{"formula": "TlAgRhF6", "sg": "P312", "xc": "r²SCAN", "effective mass of electrons [m0]": 11.00}
{"formula": "MnSn₂O₂Br₂", "sg": "No. 12", "xc": "r2SCAN+U+rVV10", "effective mass of electrons [m0]": 0.41}